Computed values

compound  system  theory  remark  isotropic ³¹P hyperfine coupling a [MHz]  axial ³¹P hyperfine coupling b (A∥ = a + 2b) [MHz]
zinc-blende GaP  Hg replacing Ga, charge 0, spin 1/2, about Cs symmetry, nucleus: P with 4 Ga at 2.36 Å, 7.84 Å from the atom with the most spin, mean of 2 alike  PBEsol on HSE06 geometries  probably depends on the cell's size; sensitive to the k-mesh; the isotropic part lacks core polarization; in a test radical the isotropic part was over 25% off the all-electron value  7.28  7.94